Calculated properties

* barium strontium tantalum oxide (Ba₂SrTaO₆) [P2₁/c], K on the Sr site (KSr), substituted fraction x = 1/4: HSE06 (remark: doubtful: it includes the strain energy of another functional's geometry) substitution energy E_sub 5.60 eV
* Ni-Ag-In compound Ni₄AgIn [F4̄3m], Au on the Ni site (AuNi), substituted fraction x = 1/16: PET-OMat-S (machine-learned potential) (remark: not the ground state) substitution energy E_sub 0.17 eV
* cubic titanium trialuminide, Pb on the Ti site (PbTi), substituted fraction x = 1/8: WC (remark: doubtful: it includes the strain energy of another functional's geometry) substitution energy E_sub 3.74 eV
* VMo₄GeSi₂ [C2/c], Zn on the Ge site (Zn_Ge), substituted fraction x = 1/4: PBEsol substitution energy E_sub 0.10 eV
* NaScP2S6 [Fdd2], I substituting for S (site 2 of 3), 1 in 24: r2SCAN substitution energy E_sub 1.14 eV
* cadmium mercury telluride (CdHg₆Te₇) [Cm], I on the Te site (ITe) (site 2 of 7), substituted fraction x = 1/21: PBEsol (remark: doubtful) substitution energy E_sub -0.14 eV
* InGa₂P₂As [Pmm2], Si on the As site (SiAs) (next to 4 Ga), substituted fraction x = 1/4: SCAN+rVV10 (remark: doubtful: it includes the strain energy of another functional's geometry) substitution energy E_sub 1.63 eV
* ZnIn₂S₂Se₂ [P1], P on the Se site (PSe) (site 2 of 2), substituted fraction x = 1/10: r2SCAN substitution energy E_sub 1.94 eV
* Y-Pt-Al compound YPt₂Al₃ [P3̄m1], Zn on the Al site (ZnAl), substituted fraction x = 1/27: PBEsol substitution energy E_sub 0.46 eV
* famatinite-type Cu₃AsSe₄, Ta on the Cu site (TaCu) (site 2 of 2), substituted fraction x = 1/15: PET-OMat-S (machine-learned potential) substitution energy E_sub -0.50 eV
* stannite-type Cu₂HgGeS₄, Ca on the Hg site (CaHg), substituted fraction x = 1/4: PET-OMat-S+D3(BJ) (machine-learned potential) substitution energy E_sub -3.46 eV
* RuSn2 [I4/mcm], Cd substituting for Ru, 1 in 8: PBEsol substitution energy E_sub 0.41 eV
* barium tin oxide (Ba₄Sn₃O₁₀) [I4/mmm], Pb on the Sn site (PbSn) (site 2 of 2), substituted fraction x = 1/6: HSE06 substitution energy E_sub 2.98 eV
* Ti-Rh-Cu-Al compound TiRhCuAl [F4̄3m], Ga on the Al site (GaAl), substituted fraction x = 1/8: OFR2 (remark: doubtful: it includes the strain energy of another functional's geometry) substitution energy E_sub 0.42 eV
* Tl4PbTe3 [I4/mcm], Cl substituting for Te (8-fold site), 1 in 12: HSE06 (remark: doubtful: it includes the strain energy of another functional's geometry) substitution energy E_sub -0.29 eV
* V3Mo5N8 [P-3m1], S substituting for N (next to 3 Mo and 3 V), 1 in 16: PBEsol substitution energy E_sub 1.55 eV
* nickel indium carbide (Ni₃InC) [R3̄m], N on the C site (NC), substituted fraction x = 1/7: r2SCAN+SOC (remark: doubtful: it includes the strain energy of another functional's geometry) substitution energy E_sub -0.35 eV
* AgAsS [Pnma], Se on the As site (SeAs), substituted fraction x = 1/8: LDA (remark: doubtful: it includes the strain energy of another functional's geometry) substitution energy E_sub 0.61 eV
* CuCNS [P63mc], In substituting for Cu, 1 in 18: PET-OMat-S (machine-learned potential) substitution energy E_sub 0.79 eV
* Al2PAs [C222], Ge substituting for As (site 1 of 2), 1 in 12: PBEsol substitution energy E_sub 2.00 eV
* Nb6C3N [R3], P substituting for C (site 1 of 3), 1 in 12: PBEsol substitution energy E_sub 1.04 eV
* Hf-Pd-Ga compound Hf₄PdGa [P4/mcc], Pt on the Pd site (PtPd), substituted fraction x = 1/4: r2SCAN+SOC (remark: doubtful: it includes the strain energy of another functional's geometry) substitution energy E_sub -1.06 eV
* Ti₅V₃C₂N₂ [Cm], O on the C site (O_C) (next to 3 Ti and 3 V), substituted fraction x = 1/4: HSE06 (remark: doubtful: it includes the strain energy of another functional's geometry) substitution energy E_sub -2.30 eV
* Sc10In3Te3 [P-62m], Sn substituting for In, 1 in 6: PET-MAD-S 1.6 (machine-learned potential) substitution energy E_sub -0.59 eV